Computed values

According to BLYP, a two-dimensional crystal of SnPtS4 has a mean electron effective mass of 0.57 m_e.